crystal  symmetry  method  atomic volume [Å³ per atom]
ordered Si0.5Ge0.5O2  C2221  DFT (PBEsol)  15